Simulation summary

monoclinic Ag3CdCl6 (#14) was studied in r2SCAN meta-GGA, where its net magnetization equals 0.09 Bohr magnetons per atom. rhombohedral LiCr2VO6 (#146) was studied in r2SCAN+U, where its net magnetization equals 0.60 Bohr magnetons per atom. FeRh4Al3 (P4/mmm) was studied in r2SCAN meta-GGA, where its net magnetization equals 0.00 Bohr magnetons per atom. rhombohedral Na3LiNp3Se8 (#166) was studied in r2SCAN+rVV10, where its net magnetization equals 0.00 Bohr magnetons per atom. orthorhombic Mn5Rh6As (#71) was studied in r2SCAN meta-GGA, where its net magnetization equals 1.86 Bohr magnetons per atom. Within r2SCAN meta-GGA, orthorhombic GdTc4Ge2 (#65) is found to have a net magnetization of 0.00 Bohr magnetons per atom. Within r2SCAN+rVV10, monoclinic Ca6As2PS (#14) is found to have a net magnetization of 0.10 Bohr magnetons per atom. Within r2SCAN meta-GGA, Mg5Ni6Al (Immm) is found to have a net magnetization of 0.13 Bohr magnetons per atom.